{"formula": "Mg₂HgBeTe₄", "sg": "P3m1", "xc": "SevenNet-0 (machine-learned potential)", "formation energy [eV/atom]": -0.53}
{"formula": "Sc3SiCP2N", "sg": "Pm", "xc": "MGGAC", "calculated Eg [eV]": 0.00}
{"formula": "Re₅Ni", "sg": "P4/mmm", "xc": "PBEsol", "calculated Eg [eV]": 0.00}
{"formula": "LaMnGe", "sg": "P4/nmm", "case": "+2% uniaxial strain along [001]", "xc": "HSE06", "calculated Eg [eV]": 0.00}
{"formula": "Ca₂Ir₂Al", "sg": "Immm", "xc": "RPA@r²SCAN", "formation energy [eV/atom]": -0.58}
{"formula": "Pd3Co2In2", "sg": "C2/m", "case": "+1.5% biaxial strain in the (100) plane", "xc": "PBEsol", "cell volume per atom [A^3/atom]": 15.0}
{"formula": "Mn2Fe3Co2Pt", "sg": "C2/m", "xc": "PBEsol", "density of states within about 0.2 eV of the Fermi energy [states/eV per atom]": 0.629, "DOS spin polarization near EF [%]": 26.70, "largest local magnetic moment (spin contribution) [μ_B]": 2.969}
{"formula": "AuSnBi", "sg": "I4mm", "case": "on the lattice of AgSnBi", "xc": "N12-SX", "remark": "doubtful", "density of states within about 0.2 eV of the Fermi energy [states/eV per atom]": 0.341, "mean Fermi velocity ⟨vF⟩ [10⁵ m/s]": 10.54}